DFT results

We ran PBEsol on TaW2ReP4 (C2) and found that its bulk elastic modulus is 250 GPa. We ran MACE-MPA-0 (machine-learned potential) on Zr₂HfTi₃O₂ (Imm2) and found that its bulk elastic modulus is 139 GPa. When TiZr₅ (C2/m) is calculated with PBEsol, the bulk elastic modulus is 96 GPa. We ran PBEsol on ZrGeO4 (Pmn21) and found that its bulk elastic modulus is 216 GPa. Measurements on ZrGeO4 (I41/a) find a bulk modulus of 238 GPa.